Cs2MgTe2 in P42/mcm, no. 132 / r2SCAN with spin-orbit coupling / r2SCAN Rashba fraction of the CBM spin texture: 0.00 % / valley splitting at the valence band maximum (r2SCAN): 0.000 meV
BeN4SiSnZn in Pc, no. 7 / r2SCAN with spin-orbit coupling / r2SCAN Rashba fraction of the CBM spin texture: 0.00 % / valley splitting at the valence band maximum (r2SCAN): 0.000 meV
Rb3Mg2ZnAs3 in Pmmn / r2SCAN with spin-orbit coupling / r2SCAN Rashba fraction of the CBM spin texture: 0.00 % / valley splitting at the valence band maximum (r2SCAN): 0.000 meV
Al2BaTe4 in P2/m, no. 10 / r2SCAN with spin-orbit coupling / r2SCAN Rashba fraction of the CBM spin texture: 0.00 % / valley splitting at the valence band maximum (r2SCAN): 0.000 meV
Ag2F30Hg4Ni3 in R-3, no. 148 / r2SCAN with spin-orbit coupling / r2SCAN Rashba fraction of the CBM spin texture: 0.00 % / valley splitting at the valence band maximum (r2SCAN): 0.000 meV